{"compound": "ring-opening step cyclo[CCHCHCHCH]* -> CHCHCHCHC* on the Mo(321) surface", "method": "harmonic transition-state theory on RPBE//rev-vdW-DF2", "remark": "the barrier may be far too high, as the path may not begin at the reactant's lowest pose", "log₁₀ of the forward rate constant kf (s⁻¹) at 200 °C": -2.3, "log₁₀ of the forward rate constant kf (s⁻¹) at 300 °C": 0.4, "log₁₀ of the forward rate constant kf (s⁻¹) at 400 °C": 2.3, "log10(k_rev/s⁻¹) at 300 °C": -0.2}
{"compound": "the reaction SiIOC(CH3)(CHC(CH3)(O))* → SiOC(CH3)(CHC(CH3)(O))* + I* on Co/Si-terminated CoSi(100)", "method": "harmonic transition-state theory on rev-vdW-DF2", "remark": "this method missed its lab check on barriers; close to its periodic image, so may depend on the cell's size", "log₁₀ of the forward rate constant kf (s⁻¹) at 200 °C": 5.1, "log₁₀ of the forward rate constant kf (s⁻¹) at 300 °C": 6.5, "log₁₀ of the forward rate constant kf (s⁻¹) at 400 °C": 7.4}
{"compound": "reaction between surface-bound AlI and H that leaves Al and HI adsorbed on the (111) plane of copper", "method": "harmonic transition-state theory on rev-vdW-DF2", "remark": "this method missed its lab check on barriers; no saddle, and the path may rise further", "log10(kf/s⁻¹) at 200 °C, per site at unit coverages": -4.6, "log10(kf/s⁻¹) at 300 °C, per site at unit coverages": -1.1, "log10(kf/s⁻¹) at 400 °C, per site at unit coverages": 1.3}
{"compound": "TiI3* dissociation to TiI2* + I* on the (110) face of the γ phase of TiAl, Al-terminated", "method": "harmonic transition-state theory on r²SCAN+rVV10//rev-vdW-DF2", "remark": "the same calculation in rev-vdW-DF2 missed its lab check on barriers; the energy of spin polarization is rev-vdW-DF2's; the slab's lower magnetic state isn't used", "log₁₀ of the forward rate constant kf (s⁻¹) at 200 °C": 8.5, "log₁₀ of the forward rate constant kf (s⁻¹) at 300 °C": 9.1, "log₁₀ of the forward rate constant kf (s⁻¹) at 400 °C": 9.6, "log10 of the reverse rate coefficient in s⁻¹ per surface site at 300 °C, for unit coverages of the reacting species": 11.1}